{"formula": "Si(001)/Si2N2O interface", "case": "Si dangling bond (backed by three Si, a centre of the Pb family) with added F near the interface, 0.9 Å into the Si from interface 1", "xc": "HISS", "remark": "one site in one model; the site was built around H, so may be tight; a lower structure may be missing; not checked against measurements", "energy of the passivation reaction with respect to free F2 molecules, for a Fermi level at the center of the Si bandgap (negative values exothermic) [eV]": -4.83, "reaction energy ΔE of defect + HF → passivated defect + 1/2 H2 (Fermi level at Si midgap, negative when exothermic) [eV]": -1.79}
{"formula": "C on Si's site with added F near the interface of nitrided SiO2 on the polar faces of 4H-SiC", "case": "5.8 Å into the 4H-SiC from interface 1, the Si face, (0001), of 4H-SiC against nitrided SiO2", "xc": "HISS", "remark": "one site in one model; not checked against measurements", "energy change on passivation with the atomic chemical potential set by F2 molecules and the Fermi level at the center of the 4H-SiC bandgap (negative if energy is released) [eV]": 0.80, "passivation ΔE (exothermic negative) for reaction with HF giving off 1/2 H2, Fermi level at gap center of 4H-SiC [eV]": 3.84}
{"formula": "•As≡Ga3 dangling bond with an added F, near the interface of HfO2 on GaAs(110)", "case": "1.1 Å into the GaAs from interface 2, the lower (110) face of GaAs against HfO2", "xc": "HISS", "remark": "one site in one model; the site was built around H, so may be tight; a lower structure may be missing; the passivant doesn't stay bonded at the defect; the defect moves or rebonds away from this site; its depth differs with its charge; not checked against measurements", "passivation reaction energy Er (products minus reactants) using F2 molecules as the reference, with the Fermi level halfway between the GaAs band edges [eV]": -4.51, "passivation reaction energy (negative if exothermic) from HF, releasing 1/2 H2, Fermi level at mid-gap of GaAs [eV]": -1.47}
{"formula": "ordinary Si-Si bond with an additional fluorine atom close to the interface between SiO2 and fully relaxed Si0.25Ge0.75(001)", "case": "0.7 Å into the Si0.25Ge0.75 from interface 2", "xc": "hybrid DFT (HSE06)", "remark": "one site in one model; the passivant doesn't stay bonded at the defect; the defect moves or rebonds away from this site; not checked against measurements", "passivation reaction energy Er (products minus reactants) using F2 molecules as the reference, with the Fermi level halfway between the Si0.25Ge0.75 band edges [eV]": -3.26, "passivation reaction energy (negative if exothermic) from HF, releasing 1/2 H2, Fermi level at mid-gap of Si0.25Ge0.75 [eV]": -0.36}
{"formula": "C replacing O, plus added F, near the interface of an amorphous Al2O3 layer on amorphous InGaZnO4", "case": "6.3 Å into the amorphous InGaZnO4 from interface 2", "xc": "hybrid DFT (HSE06)", "remark": "one site in one model; includes a wider rearrangement of the stack; a lower state of another sort isn't counted; an unsure charge correction; its depth differs with its charge; not checked against measurements", "energy change on passivation, atoms exchanged with F2 molecules, Fermi level at midgap of amorphous InGaZnO4 (negative if exothermic) [eV]": -1.66, "defect passivation energy using HF precursor, 1/2 H2 released, mid-gap Fermi level of amorphous InGaZnO4 (negative = energy released) [eV]": 1.24}
{"formula": "O vacancy with 2 added F atoms near the monoclinic HfO2(001)/amorphous SiO2 interface", "case": "0.6 Å into the amorphous SiO2 from interface 1", "xc": "DFT (r2SCAN)", "remark": "one site in one model; not checked against measurements", "passivation reaction energy (negative if exothermic) exchanging atoms with F2 molecules (Fermi level at mid-gap of monoclinic HfO2) [eV]": -7.71, "passivation reaction energy (negative if exothermic) from 2 HF, releasing H2 (Fermi level at mid-gap of monoclinic HfO2) [eV]": -2.08}